Calculated properties

Within r²SCAN-D4//ωB97X-D3(BJ), S-atom loss on electron ionization of gaseous MoSCl (products: MoCl⁺ + S + 2 e⁻) (remark: not checked against measurements) is found to have a thermodynamic threshold energy at 0 K of 12.83 eV.
H-atom loss on electron ionization of gaseous CoH(CO)3 (products: Co(CO)3⁺ + H + 2 e⁻) was studied in CCSD(T)//ωB97X-D3(BJ) (remark: not checked against measurements; some of this molecule's thresholds have a large triples correction), where its thermodynamic threshold energy at 0 K equals 9.97 eV.
the gas-phase ion-pair dissociation e⁻ + PCl4 → PCl3⁺ + Cl⁻ + e⁻ was studied in PBE0-D3(BJ)//ωB97X-D3(BJ) (remark: not checked against measurements), where its thermodynamic threshold energy at 0 K equals 7.21 eV.
Within ωB97M-V//ωB97X-D3(BJ), the electron-induced breakup of a free CH2SiH3 molecule into structurally rearranged SiH3CH⁺, a neutral hydrogen atom and 2 outgoing electrons (parent molecule: silylmethyl radical) (remark: not checked against measurements) is found to have a thermodynamic threshold energy at 0 K of 10.99 eV.
the gas-phase dissociative ionization e⁻ + RhMeCl2 → RhMeCl + Cl⁺ + 2 e⁻ was studied in PBE0-D3(BJ)//ωB97X-D3(BJ) (remark: not checked against measurements; a ground state's spin is unsure), where its thermodynamic threshold energy at 0 K equals 16.01 eV.
the gas-phase electron-impact dissociative ionization In(allyl) + e⁻ → In⁺ + allyl + 2e⁻ was studied in B2GP-PLYP-D3(BJ)//ωB97X-D3(BJ) (remark: not checked against measurements; a structure keeps a stray imaginary mode), where its thermodynamic threshold energy at 0 K equals 7.71 eV.
Within CCSD(T)//ωB97X-D3(BJ), the gas-phase dissociative ionization e⁻ + YH(OMe)2 → YH(OMe) + OCH3⁺ (rearranged) + 2 e⁻ (remark: not checked against measurements) is found to have a thermodynamic threshold energy at 0 K of 12.18 eV.
Within PBE0-D3(BJ)//ωB97X-D3(BJ), the Cl-loss channel forming Zn(OCH2CF3)⁻ in DEA to gaseous ZnCl(OCH2CF3) (remark: not checked against measurements) is found to have a thermodynamic threshold energy at 0 K of 2.36 eV.